First-principles data

## CsGdCdTe3 (Cmcm), neutral Te interstitial, 36-atom cell
PBEsol results
remark: doubtful
net spin magnetic moment per cell: 42 μ_B